## ε-Ti2N (P42/mnm), (100) surface, 9.9 Å film
GGA-PBE results
surface energy: 2.78 J/m²

## Ca2P (R-3m), O substituting for P, under -1% of biaxial strain in the (0001) plane, 8.33% O
GGA-PBE results
density of states within about 0.4 eV of the Fermi level: 0.496 states/eV per atom

## SiGe (Imm2), (010) surface, 3.9 Å film, hydrogen-capped
GGA-PBE results
electron affinity: 2.93 eV

## ordered PbS0.6Te0.4 (#166), (11-20)-oriented surface, 6.5 Å film
LDA results
remark: doubtful: it includes the strain energy of another functional's geometry
surface energy: 0.65 J/m²

## CdAs, (010) film, about 8 Å thick, with Bi for the outermost As
HSE results
ionization energy: 4.32 eV

## GaPd2Sb (#31)
GGA-PBEsol results
formation energy: -0.54 eV per atom

## Al2NiCo (#123), (110)-oriented surface, 8.2 Å film
GGA-PBE results
mean distance to the nearest neighbour: 2.439 Å
distance between the film's outermost nuclei: 6.295 Å
shortest distance between two atoms: 2.391 Å

## stannic sulfide (#141)
GGA-PBEsol results
theoretical widest gap near the Fermi level: 1.062 eV
theoretical gap between filled and empty levels: 1.062 eV
experiment: SnS2 (phase not stated): band gap 2.18 eV (bulk)

## Ga3PSb2 (#44), (010)-oriented surface, 12.7 Å film
GGA-PBE results
mean distance to the nearest neighbour: 2.488 Å
distance between the film's outermost nuclei: 11.04 Å
shortest distance between two atoms: 2.361 Å

## ordered Mg0.5Zn0.5O (#156)
PBE0@PBE results
theoretical band gap: 4.22 eV
experiment: Mg0.5Zn0.5O (alloy): band gap 4.5 eV (film)

## Pt2HfSe2S3Te (#8)
r2SCAN+rVV10 results
remark: doubtful
density of states within about 0.4 eV of the Fermi level: 0.152 states/eV per atom

## dicesium trisulfide (#36)
GGA-PBE results
theoretical smallest direct gap: 1.409 eV